Simulation summary

r²SCAN run on aluminum nitride, scandium incorporated on the aluminum sublattice adjacent to germanium incorporated on the aluminum sublattice, charge +1 (remark: such values missed their lab check) finished: initial-state N 1s binding-energy shift from the perfect crystal (one atom 3.4 Å from the defect's centre, the lower in value of 2 sorts there) = 0.48 eV, initial-state N 1s binding-energy shift from the perfect crystal (one atom 3.4 Å from the defect's centre, the higher in value of 2 sorts there) = 0.72 eV, initial-state N 1s binding-energy shift from the perfect crystal (one atom 3.5 Å from the defect's centre) = 0.13 eV